DFT results

[r2SCAN+rVV10] cubic PbSe2 [No. 205], (511) face (remark: perhaps lowered by a distortion): surface energy σ = 0.37 J/m2
[r2SCAN+rVV10] trigonal AsSSbTe2 [No. 156], (11-20) face: surface energy σ = 0.43 J/m2
[r2SCAN+rVV10] monoclinic Cu6KNaS4 [No. 8], (20-1) face: surface energy σ = 0.57 J/m2
[r2SCAN+rVV10] orthorhombic Cd3HgSe4 [No. 31], (230) face: surface energy σ = 0.38 J/m2
[DFT-r2SCAN] orthorhombic Ca6FeN5 [No. 62], (011) face: surface energy σ = 1.04 J/m2
[r2SCAN+rVV10] orthorhombic Be2Cs4GeSnTe8 [No. 22], (001) face: surface energy σ = 0.14 J/m2
[DFT-r2SCAN] orthorhombic Ag3MgSc4 [No. 47], (112) face: surface energy σ = 1.22 J/m2
[DFT-r2SCAN] tetragonal Hf4N2O5 [No. 108], (110) face: surface energy σ = 1.70 J/m2
[DFT-r2SCAN] tetragonal Cu3Fe3Ni2 [No. 123], (001) face: surface energy σ = 1.75 J/m2
[r2SCAN+rVV10] Sn4O3S [R3], (12-32) surface: surface energy σ = 0.41 J/m2
[DFT-r2SCAN] monoclinic AsCuSeTe [No. 14], (100) face: surface energy σ = 0.04 J/m2
[DFT-r2SCAN] hexagonal Ag3Au2Rb [No. 191], (11-21) face: surface energy σ = 0.65 J/m2